DFT results

- vacuum-separated ZrO2 (010) slab containing 6 cation planes and constructed from the non-centrosymmetric orthorhombic structure (space group Pca2_1), P ∥ c, 2 H2O(ads) per face, 27 Å² cell: LDA on r2SCAN+rVV10 geometries (remark: not checked against measurements; sensitive to the arrangement of H) absolute difference in E_vac between the top and bottom surfaces 0.00 eV
- m-Hf0.5Zr0.5O2 (100) slab in vacuum (P21/c, 6 cation layers), alternating Hf/Zr layers, coverage of 1 HF per 27 Å² surface cell on each side: LDA on r2SCAN+rVV10 geometries (remark: not checked against measurements; sensitive to the arrangement of H) absolute difference in E_vac between the top and bottom surfaces 0.00 eV
- a free-standing (001) film of 6 cation layers cut from antipolar orthorhombic (Pbca) HfO2, indexed on a 10.0 × 5.2 × 5.0 Å cell, with 2 H2O taken up on each face per 52 Å² cell: r2SCAN+rVV10 (remark: not checked against measurements; sensitive to the arrangement of H) absolute difference in E_vac between the top and bottom surfaces 0.39 eV, IP − IP_bare (each from the bulk valence band edge and averaged over both faces) -0.56 eV
- isolated slab of 10 cation layers cleaved from bulk rutile TiO2 (P42/mnm) along the (001) plane, 2×2 cell of area 84 Å², 4 O on each side replaced one-for-one with NH: PBEsol on r2SCAN+rVV10 geometries (remark: not checked against measurements; sensitive to the arrangement of H) absolute difference in E_vac between the top and bottom surfaces 0.02 eV
- isolated slab of 6 cation layers cleaved from bulk rutile SnO2 (P42/mnm) along the (101) plane, 1 HF(ads) per side per cell, cell area 27 Å²: LDA on r2SCAN+rVV10 geometries (remark: not checked against measurements; sensitive to the arrangement of H) absolute difference in E_vac between the top and bottom surfaces 0.00 eV
- a free-standing (10-10) film of 6 cation layers cut from wurtzite (P63mc) GaN, 2×1 cell, with 3 HF taken up on each face per 33 Å² cell: r2SCAN on r2SCAN+rVV10 geometries (remark: not checked against measurements; some molecules are loosely bound and turn easily; sensitive to the arrangement of H) absolute difference in E_vac between the top and bottom surfaces 0.00 eV
- freestanding (100)-oriented cubic fluorite CeO2 (Fm-3m) film 6 cation layers thick, 1 NH3(ads) per side per cell, cell area 29 Å²: r2SCAN+rVV10 (remark: not checked against measurements; sensitive to the arrangement of H) absolute difference in E_vac between the top and bottom surfaces 0.00 eV, IP − IP_bare (each from the bulk valence band edge and averaged over both faces) -1.19 eV